Calculated properties

Compound	Space group	Theory	Remark	Result	experiment
Re5Si3	I4/mcm	a learned potential, on a structure that the potential relaxed and DFT didn't	-	MLIP-relaxed volume (no DFT relaxation) 13.50 Å3/atom; E_f (MLIP energy and geometry, not DFT-relaxed) -0.058 eV/atom; ML-potential decomposition energy (negative if stable, structure relaxed by the potential and not by DFT) 191 meV per atom	formation enthalpy = -0.2038 eV/atom (tetragonal, 298 K, uncertainty 62.8 kJ/mol)
CoBe8Ga	R3m	r2SCAN meta-GGA	-	shear modulus 143 GPa; Young's modulus 321 GPa	-
monoclinic AlInZnAs₂Se	Cm, monoclinic	HSE06 hybrid DFT	-	calculated minimum direct band gap 1.63 eV; calculated band-gap energy (incl. SOC) 1.55 eV; density 4.87 g/cm³; decomposition energy ΔEd (compound minus competing phases) 30 meV per atom	-
Ni4Ga3Al	Im-3m	r2SCAN meta-GGA	-	K0 178 GPa	-
tetragonal RuSr₄Si	P4/nmm, tetragonal	DFT (PBEsol)	-	ΔHf -0.28 eV/atom	-
cubic Zn₃Ta	Pm3̄m, cubic	r2SCAN+rVV10	-	magnetic moment per atom 0.00 μ_B/atom	-
cubic Ni₂MgSb	Fm3̄m, cubic	r2SCAN meta-GGA	-	shear modulus 46 GPa; Young's modulus 123 GPa	-
tetragonal ordered ZnSn₀.₅Ge₀.₅As₂	I4̄, tetragonal	r2SCAN meta-GGA	-	shear modulus 39 GPa; Young's modulus 98 GPa	-
V5P3N	P63/mcm	r2SCAN meta-GGA	-	square root of the Fermi-surface average of v_F² 2.10 10⁵ m/s; plasma frequency along the a axis 2.07 eV; plasma energy along the b direction 2.07 eV; plasma frequency ωp along c 3.08 eV	-
wurtzite GeSi	P63mc	r2SCAN+rVV10	-	density 3.95 g/cm³; decomposition energy ΔEd (compound minus competing phases) 29 meV per atom; cohesive energy of the solid 4.41 eV/atom	-
(100)-oriented monoclinic AlCo₂Pr₂ surface	C2/c, monoclinic	r2SCAN meta-GGA	-	γ_surf 1.08 J/m2	-
tetragonal MnBaAsF	P4/nmm, tetragonal	r2SCAN meta-GGA	-	ΔHf -2.22 eV/atom	-
(100)-oriented cubic Sc₄CO₃ surface	Pm3̄m, cubic	r2SCAN meta-GGA	-	γ_surf 1.26 J/m2	-
tetragonal V₂MnK₂O₇	P4₂/mnm, tetragonal	r2SCAN+rVV10	-	calculated VBM–CBM gap 2.03 eV	-
orthorhombic In₃Li₂Si₂As	Imm2, orthorhombic	HSE06 hybrid DFT	-	calculated minimum direct band gap 0.77 eV	-
monoclinic TiMgCu₂O₄	C2/m, monoclinic	r2SCAN+U	without LO-TO splitting	ω_max(Γ) 721 cm⁻¹	-